Simulation summary

| formula | case | theory | remark | bonded C–H distance [Å] | bonded C–Si distance [Å] | vertical offset Δz from the highest non-H atom of the pre-adsorption surface [Å] |
|---|---|---|---|---|---|---|
| hydroxylated (-111) face of monoclinic-phase HfO₂ bearing 2.3 terminal and 2.3 bridging OH groups per square nanometer | C atom (in C5H12CuSi; bonded to 3 H and Si; one of 3 alike) of the adsorbed product of the step O-H* + Cu(hfac)(vtms) → O-Cu(vtms)* + Hhfac (vtms = vinyltrimethylsilane), coverage 0.76 per nm² | r²SCAN+rVV10 | the product may have lower forms | 1.09 | 1.87 | 4.3 |